* Ag2 In3 La1 in C2/m: DFT (r2SCAN) states at the Fermi level 0.40 per eV per atom
* Ba1 Co2 In9 in P6/mmm: DFT (r2SCAN) field gradient Vzz (Ba) -0.78 ×10²¹ V/m², field gradient's asymmetry (Ba) 0.00, quadrupole coupling size (Ba) 4.42 MHz, highest NQR line (Ba) 2.21 MHz, field gradient Vzz (Co) -1.63 ×10²¹ V/m², field gradient's asymmetry (Co) 0.00
* Ag1 Mn1 Se4 Sn1 in Imma: DFT (r2SCAN) mean Bader basin volume (Ag) 23.5 Å³, mean Bader basin volume (Mn) 11.7 Å³, mean Bader basin volume (Sn) 17.5 Å³, mean Bader basin volume (Se) 29.4 Å³
* Ag1 B2 Ca2 Rh5 in P4/mbm: DFT (r2SCAN) unscreened plasma energy of free electrons 4.34 eV, least unscreened plasma energy over polarisations 2.92 eV, lowest plasmon 6.16 eV, sunlight absorbed by an opaque piece 42 %, daylight through a 10 nm film 26 %, width of hyperbolic range 0.00 eV